First-principles data

Calculations on monoclinic InAlB2N4 (Pm) with MS-PBEl yield a computed min. direct gap of 2.406 eV. Calculations on trigonal MgAgCl3 (P-31m) with HSEsol yield a computed min. direct gap of 4.555 eV.